Calculated properties

formula	case	method	remark	z_cation − z_mid at s = 0.25 Å [Å]	z_cation − z_mid at s = 0.5 Å [Å]	z_cation − z_mid at s = 0.76 Å [Å]	z_cation − z_mid at s = 1.01 Å [Å]	z_cation − z_mid at s = 1.27 Å [Å]
CuAlP2Se6 monolayer, CuInP2S6 structure type	uniform polarization reversal at fixed lattice, starting with the dipole pointing up, s is the path length over all atoms	r2SCAN+rVV10	not checked against measurements	0.93	0.69	0.45	0.22	0.00